Task: estimate the ensemble Monte Carlo (on r2SCAN's valleys corrected by HSE06) result for AgBe2AlTe4 (I-4) (bands: hse06, direction: fastest, kelvin: 300, field: 100, length: 50).
Answer: longitudinal electron mobility (∥ E, Monte Carlo) 470 cm² V⁻¹ s⁻¹